Simulation summary

Task: estimate the r2SCAN result for the (105) surface of La3Rh4P4 in Immm.
Answer: E_vac − EF 3.61 eV